Computed values

At the a tunnelling model on HSE06 + SOC level, phosphorus replacing silicon at site 2 (surrounded by 1 Ti and 4 Si) in atomic plane 2 of sample 7 of an amorphous Ti$_{0.50}$Si$_{0.50}$ contact on silicon shows a base-10 logarithm of the contact resistivity in Ω·cm² of -9.18.
According to r²SCAN (free layers: 2, layers: 4), O on Sc(0001) under -4.5% strain has an O adsorption energy at 1/4 ML coverage of -6.56 eV, a ΔWF at 1/4 ML coverage of -0.07 eV and an out-of-plane O vibration frequency at 1/4 monolayer of 354 1/cm.